Simulation summary

At the r²SCAN level, a Ga atom (bonded to 4 O; 3.24 Å from the defect) at interstitial H (charge +1; as a hydroxyl; nearest metals In at 2.3 Å, Ga at 2.4 Å, In at 2.5 Å, Ga at 2.6 Å and Ga at 2.9 Å) in amorphous InGaZnO4 (a-InGaZnO4) (remark: such values missed their lab check; a learned potential made the glass) shows a C_Q(⁷¹Ga) of 15.7 MHz and an asymmetry ηQ of the quadrupole coupling tensor of 0.38.